DFT results

compound  space group  theory  volume [Å³ per atom]
MgCd2ZnTe2Se2  P1  MACE-MPA-0 (machine-learned potential)  31
NiClI  R3m  LDA  22
Pt₂GeSi  P2₁/m  MACE-MPA-0 (machine-learned potential)  16
Si3GeO8  P3m1  SevenNet-0 (machine-learned potential)  18
HgPdCs₂ICl₅  I4mm  PBE  35
SiGe₃O₈  P3m1  rigid-ion Morse (force field)  20
CdZn₄SSe₂Te₂  Cm  PBE  26
AlGaNAs  P3m1  rev-vdW-DF2  17
Na2In3Sn2Pb  Pmmm  PBE  27
HgZnCd₄Mg₂Te₈  Imm2  PBE  35
ZrHf  P6̄m2  SevenNet-0 (machine-learned potential)  23
Ce₂PAs  R3̄m  MACE-MPA-0 (machine-learned potential)  25
In₂Sc₃N₅  C2/m  PET-MAD-S 1.6 (machine-learned potential)  12
TaSSe  P63mc  vdW-DF-C09  20
Cd₄SeS₃  P4̄3m  PBE+D3  26
Zr₃HfO₈  I4̄2m  PBEsol  11